Simulation summary

Q: What does GGA-PBEsol give for trigonal intermetallic WMo2 (space group P-3m1, No. 164)?
A: The lowest optical-branch frequency at the BZ center (negative for an imaginary mode) is 178.1 cm-1.

Task: estimate the PET-OMAD-S (machine-learned potential) result for rhombohedral Si3C (space group R3m, No. 160) (-3% uniaxial deformation along [0001], cell otherwise fixed).
Answer: lowest optical-branch frequency at the BZ center (negative for an imaginary mode) 132.4 cm-1

Q: What does MACE-MPA-0 (machine-learned potential) give for PtNiCuAl (space group P4mm)?
A: The lowest optical-branch frequency at the BZ center (negative for an imaginary mode) is 132.6 cm-1.

Task: estimate the GGA-PBEsol result for a freestanding sheet of SnBrI.
Answer: lowest optical-branch frequency at the BZ center (negative for an imaginary mode) 66.27 cm-1

Task: estimate the PET-OMat-S (machine-learned potential) result for tetragonal strontium zinc vanadium oxide SrZnVO4 (space group I4mm, No. 107).
Answer: lowest optical-branch frequency at the BZ center (negative for an imaginary mode) -104.8 cm-1

Q: What does PET-MAD-S 1.6 (machine-learned potential) give for trigonal tungsten molybdenum oxide W2MoO9 (space group P-3m1, No. 164)?
A: The lowest optical-branch frequency at the BZ center (negative for an imaginary mode) is -285.6 cm-1.

Task: estimate the LDA result for cubic barium zirconate (under uniaxial strain of +0.8% in the [111] direction).
Answer: lowest optical-branch frequency at the BZ center (negative for an imaginary mode) 97.83 cm-1 and relative permittivity ε_r (electronic contribution, averaged over directions) 4.931
Experiment gives unstrained BaZrO3 (Pm-3m) an electronic permittivity of 4.

Q: What does GGA-PBEsol give for trigonal gallium aluminum arsenide GaAl2As3 (space group P3m1, No. 156) (under uniaxial strain of +1.6% in the [1-100] direction)?
A: The lowest optical-branch frequency at the BZ center (negative for an imaginary mode) is 59.87 cm-1.

Task: estimate the GGA-PBEsol result for cinnabar-type mercury telluride ((0001) biaxial strain, ε = +2%).
Answer: lowest optical-branch frequency at the BZ center (negative for an imaginary mode) 25.44 cm-1

Task: estimate the MACE-MPA-0 (machine-learned potential) result for hexagonal rubidium vanadium chloride RbVCl3 (space group P63/mmc, No. 194) ((0001) biaxial strain, ε = +1.5%).
Answer: lowest optical-branch frequency at the BZ center (negative for an imaginary mode) 21.25 cm-1

Task: estimate the PET-OMat-S (machine-learned potential) result for a sheet of Sb2SeTe2 (+2.4% biaxial strain in its plane).
Answer: lowest optical-branch frequency at the BZ center (negative for an imaginary mode) 45.56 cm-1

Task: estimate the GGA-PBE result for orthorhombic In6P5As (space group C222, No. 21) (-2.4% (001) biaxial strain, out-of-plane dimension fixed).
Answer: lowest optical-branch frequency at the BZ center (negative for an imaginary mode) 52.96 cm-1

Task: estimate the GGA-PBE result for rhombohedral scandium yttrium aluminum oxide ScYAl2O6 (space group R32, No. 155).
Answer: lowest optical-branch frequency at the BZ center (negative for an imaginary mode) -186.0 cm-1, relative permittivity ε_r (electronic contribution, averaged over directions) 4.445, polarization-averaged long-wavelength refractive index 2.108 and extraordinary minus ordinary refractive index -0.060

Task: estimate the MACE-MPA-0 (machine-learned potential) result for orthorhombic intermetallic NbVMn (space group Imma, No. 74).
Answer: lowest optical-branch frequency at the BZ center (negative for an imaginary mode) 150.6 cm-1

Task: estimate the PBE+D4 result for a sheet of InTe (on the lattice of InSe).
Answer: lowest optical-branch frequency at the BZ center (negative for an imaginary mode) 26.75 cm-1

Task: estimate the GGA-PBE result for tetragonal barium titanium tantalum oxide Ba2TiTaO6 (space group P4/mmm, No. 123) (sheared by +1.12% between the [100] and [001] axes).
Answer: lowest optical-branch frequency at the BZ center (negative for an imaginary mode) 94.05 cm-1

Task: estimate the GGA-PBE result for cubic intermetallic Ru3Rh (space group Pm-3m, No. 221) ((110) biaxial strain, ε = +1%).
Answer: lowest optical-branch frequency at the BZ center (negative for an imaginary mode) 97.11 cm-1

Q: What does AM05 give for tetragonal CsPbIF2 (space group P4/mmm, No. 123)?
A: The lowest optical-branch frequency at the BZ center (negative for an imaginary mode) is -79.36 cm-1.

Task: estimate the EAM (force field) result for Mo3Co (space group Cmmm) (remark: doubtful: it relaxed to a cell whose proportions differ from the given one's by over 8%).
Answer: lowest optical-branch frequency at the BZ center (negative for an imaginary mode) 71.26 cm-1

Q: What does CHGNet 0.3.0 (machine-learned potential) give for tetragonal diplatinum silicide (Pt2Si) (space group I4/mmm, No. 139) (under uniaxial strain of +1% in the [001] direction)?
A: The lowest optical-branch frequency at the BZ center (negative for an imaginary mode) is 73.67 cm-1.

Q: What does PET-OMAD-S (machine-learned potential) give for CsPbClBr2 (space group P4/mmm)?
A: The lowest optical-branch frequency at the BZ center (negative for an imaginary mode) is -32.23 cm-1.

Task: estimate the Stillinger-Weber (force field) result for Cd2SSe (space group P-4m2) (+1.5% biaxial strain in the (001) plane).
Answer: lowest optical-branch frequency at the BZ center (negative for an imaginary mode) 117.0 cm-1

Q: What does PET-OMat-S+D3(BJ) (machine-learned potential) give for wurtzite gallium antimonide (space group P63mc, No. 186)?
A: The lowest optical-branch frequency at the BZ center (negative for an imaginary mode) is 36.95 cm-1.

Q: What does GGA-PBEsol give for trigonal scandium aluminum oxide ScAl3O6 (space group P-3m1, No. 164) ((0001) biaxial strain, ε = -1%)?
A: The lowest optical-branch frequency at the BZ center (negative for an imaginary mode) is 138.5 cm-1, the relative permittivity ε_r (electronic contribution, averaged over directions) is 3.686, the polarization-averaged long-wavelength refractive index is 1.920 and the extraordinary minus ordinary refractive index is -0.074.

Q: What does MACE-MPA-0 (machine-learned potential) give for RbO4I (space group F-43m)?
A: The lowest optical-branch frequency at the BZ center (negative for an imaginary mode) is -84.45 cm-1.

Q: What does rigid-ion Morse (force field) give for orthorhombic ordered Sn0.5Si0.5O2 (space group Cmmm, No. 65) ((100) biaxial strain, ε = -4.5%)?
A: The lowest optical-branch frequency at the BZ center (negative for an imaginary mode) is 166.0 cm-1.

Q: What does GGA-PBEsol give for δ-TiCu (space group P4/mmm, No. 123) (under uniaxial strain of +3.6% in the [100] direction)?
A: The lowest optical-branch frequency at the BZ center (negative for an imaginary mode) is 202.2 cm-1.

Q: What does LDA give for cubic rubidium bromide (RbBr) (space group Pm-3m, No. 221) (sheared by +6.75% between the [001] and [110] axes)?
A: The lowest optical-branch frequency at the BZ center (negative for an imaginary mode) is 71.38 cm-1, the relative permittivity ε_r (electronic contribution, averaged over directions) is 3.172 and the polarization-averaged long-wavelength refractive index is 1.781.
In the lab, unstrained RbBr (Fm-3m) shows a refractive index of 1.523 (long-wavelength limit, n infinity). In the lab, unstrained RbBr (rock-salt, Fm-3m) shows an electronic permittivity of 2.33 (square of optical refractive index).

Q: What does GGA-PBEsol give for cubic intermetallic Li2CuBi (space group Fm-3m, No. 225)?
A: The lowest optical-branch frequency at the BZ center (negative for an imaginary mode) is 51.34 cm-1.

Q: What does Stillinger-Weber (force field) give for tetragonal ordered HgS0.5Se0.5 (space group P-4m2, No. 115) ((001) biaxial strain, ε = -0.5%)?
A: The lowest optical-branch frequency at the BZ center (negative for an imaginary mode) is 69.78 cm-1.

Task: estimate the MACE-MPA-0 (machine-learned potential) result for orthorhombic W2GeSiO8 (space group Cmmm, No. 65).
Answer: lowest optical-branch frequency at the BZ center (negative for an imaginary mode) 99.89 cm-1

Q: What does r²SCAN give for chalcopyrite MgSiN2 (space group I-42d) (-2.4% biaxial strain in the (001) plane)?
A: The lowest optical-branch frequency at the BZ center (negative for an imaginary mode) is 322.2 cm-1.